Within PBEsol, D022 vanadium trialuminide in I4/mmm is found to have an elastic Debye temperature of 709.3 K. Within r²SCAN, TaRhRu2 in P4/mmm is found to have an elastic Debye temperature of 441.8 K. Within PBEsol, AlB2-type vanadium diboride is found to have an elastic Debye temperature of 1168 K. When VB2 (P6/mmm) is measured, the Debye temperature is 880 K. ordered LiI0.75Cl0.25 in Pm-3m was studied in PBE, where its elastic Debye temperature equals 213.2 K. Within PBEsol, PtAl in Pnma is found to have an elastic Debye temperature of 301.7 K. Within r²SCAN, bct elemental tin in I4/mmm is found to have an elastic Debye temperature of 95.99 K. When Sn (white, I41/amd) is measured, the Debye temperature is 195 K. TaNbC in P3m1 (1 + 1 superlattice) was studied in PET-OMat-S (machine-learned potential), where its elastic Debye temperature equals 412.4 K. RhIrAl2 in P4/mmm was studied in r²SCAN, where its elastic Debye temperature equals 451.5 K. ordered In0.25Sc0.25Al0.5N in R-3m was studied in PBEsol, where its elastic Debye temperature equals 787.7 K. PdAuSnSb in P3m1 was studied in r²SCAN, where its elastic Debye temperature equals 201.9 K. AlBAs2 in R3m was studied in PBEsol, where its elastic Debye temperature equals 468.7 K. copper was studied in r²SCAN, where its elastic Debye temperature equals 371.0 K. Experimentally, it has a Debye temperature of 315 K (3-layer polytype, calorimetric, Debye curve matched to heat capacity at half of 3R).